Calculated properties

Compound	Symmetry	Functional	Formation energy [eV/atom]
Ta3SiO6	#148	r²SCANh	-2.58